DFT results

amorphous HfO₂ with 6.7 OH/nm², benzenethiol adsorbed, A = 1.19 nm² per cell | rev-vdW-DF2//r²SCAN+rVV10 (remark: not checked against measurements; one patch of a glass that a learned potential made) | molecular adsorption energy (negative if bound) -0.89 eV
initially bare InP(110), after adsorbing 2.0 HCl per nm², 1.47 nm² cell | rev-vdW-DF2//r²SCAN+rVV10 (remark: r2SCAN+rVV10 missed its lab check on level shifts) | shift of the vacuum level from the unmodified surface, relative to the potential deep in the slab 0.74 eV
α-cristobalite SiO2(101) with 4.9 single silanols per nm², reaction O-SiH3* + O3 → O-SiH2(OOOH)* (oxidant's insertion; following O-H* + SiH3(NiPr2) → O-SiH3* + HNiPr2; the grafted Si is bonded to one O of the surface), 1.63 nm² cell | transition-state theory on rev-vdW-DF2//r²SCAN+rVV10 (remark: not checked against measurements; one determinant describes ozone poorly) | lg(r/s⁻¹) per free surface site, gas → TS, 1 Torr, 100 °C 1.6 | lg(r/s⁻¹) per free surface site, gas → TS, 1 Torr, 200 °C 1.8 | lg(r/s⁻¹) per free surface site, gas → TS, 1 Torr, 300 °C 1.9 | lg(r/s⁻¹) per free surface site, gas → TS, 1 Torr, 400 °C 2.1 | log10 of the surface reaction rate constant in s⁻¹, starting from the adsorbed state, at 100 °C 8.7 | log10 of the surface reaction rate constant in s⁻¹, starting from the adsorbed state, at 200 °C 9.4
diffusion of the Rh self-interstitial along the Σ3 (111)[1-10] symmetric tilt grain boundary in CsCl-type RhAl | GGA-PBEsol (remark: not checked against measurements; the defect's lowest form includes an antisite, and might come apart) | [11̄0] migration barrier 0.97 eV | [112̄] migration barrier 0.97 eV | lowest-direction migration energy relative to bulk 0.44 eV | migration barrier in the easiest direction minus the bulk's, plus the segregation energy -5.08 eV
reaction RuCp2* → Ru(Cp)* + (Cp)* on Ru(10-11) | optB88-vdW//rev-vdW-DF2 (remark: this method puts whole depositions too far uphill) | reaction energy at infinite separation of the adsorbed species -2.98 eV
initially clean Al(110) after adsorption of 2.2 Br atoms per nm², removal of one surface atom as AlBr(g), surface area of 0.90 nm² per cell | rev-vdW-DF2//r²SCAN+rVV10 (remark: not checked against measurements; an upper bound) | lowest removal energy found among the sites, with any ligands supplied by the surface 2.09 eV
cubic trinickel silicide (Pm3̄m), Fᵢ diffusion, in 1 bar HF + 1 bar H₂, dilute limit assumed, compound phases excluded | r²SCAN + harmonic transition-state theory (remark: not checked against measurements) | log10 P (permeability in atoms/m/s, T = 100 °C) -56.4 | log10 P (permeability in atoms/m/s, T = 400 °C) -23.1 | log10 P (permeability in atoms/m/s, T = 800 °C) -7.6
XeF₂ adsorption complex on clean Ir(111), coverage 0.98 per nm², reacted: split into Xe (on Ir) and 2 × F (on Ir), 2 Xe-F bonds opened | rev-vdW-DF2 | d_min(F_ads-Ir_surf) 1.96 angstrom